Calculated properties

crystal & space group & case & method & remark & result \\
\hline
Al$_{2}$Co$_{3}$W$_{3}$ & R32 & - & DFT-PBEsol & - & volume 13 Å³/atom \\
laitakarite (Bi4Se3) & R-3m & -1.2% uniaxial strain along [11-20] & GFN1-xTB (tight binding) & - & energy relative to the unstrained cell 0.639 meV/atom; uniaxial stress, positive in tension -0.621 GPa \\
AgWSr$_{2}$O$_{6}$ & C2/m & +3.6% uniaxial deformation along [001], cell otherwise fixed & DFT-r2SCAN & - & calculated band gap 0.0 eV \\
Sc$_{4}$PSeS$_{2}$ & P2/m & ε$_{biax}$ = +1% in the (100) plane & DFT-PBEsol & - & density of states within about 0.2 eV of the Fermi level 0.429 states/eV per atom; energy relative to the unstrained cell 1.637 meV/atom; mean in-plane stress, positive in tension 1.554 GPa \\
CaSbSe$_{3}$ & R$\bar{3}$ & - & rev-vdW-DF2 & - & volume 30 Å³/atom \\
ordered CaHf$_{0.25}$Zr$_{0.75}$S$_{3}$ & Pm & - & DFT-r2SCAN & - & mean electron effective mass 0.58 m_e \\
ordered Ta$_{0.5}$Nb$_{0.5}$Ir$_{3}$ & P$\bar{6}$m2 & - & MACE-MPA-0 (machine-learned potential) & - & formation energy -0.6 eV/atom \\
AlY$_{3}$La$_{4}$O$_{12}$ & P$\bar{1}$ & - & DFT-PBEsol & - & volume 14 Å³/atom \\
Sn$_{2}$CdPb$_{2}$S$_{5}$ & R$\bar{3}$m & - & DFT-HSE06 & - & calculated band gap 0.6 eV \\
Pd$_{9}$MnNb$_{2}$ & P4/mmm & - & DFT-r2SCAN & - & lattice constant a 3.927 Å; lattice constant c 11.81 Å; density 10.92 g/cm³; mean distance to the nearest neighbour 2.726 Å \\
ordered BaAl$_{1.5}$Ga$_{0.5}$Se$_{4}$ & Pm & - & optB86b-vdW & - & calculated smallest direct gap 2.722 eV \\
AlLiNiSc & F$\bar{4}$3m & - & MACE-MPA-0 (machine-learned potential) & without LO-TO splitting & highest zone-center phonon frequency 408 cm-1 \\
In$_{2}$LiAgTe$_{4}$ & I$\bar{4}$ & - & r2SCAN0 & - & calculated band gap 2.5 eV \\
CdAg$_{2}$SiSe$_{2}$Te$_{2}$ & Fmm2 & (001)-plane biaxial strain: +2%, cell clamped out of plane & TM & - & calculated band gap 0.2 eV \\
Sc$_{2}$Y$_{2}$O & P4/mmm & - & DFT-r2SCAN & - & volume 22 Å³/atom \\
Bi$_{5}$InSr$_{2}$ & Cmmm & +4.5% shear, axes [100] and [010] & r2SCAN+SOC & - & density of states within about 0.2 eV of the Fermi level 0.552 states/eV per atom \\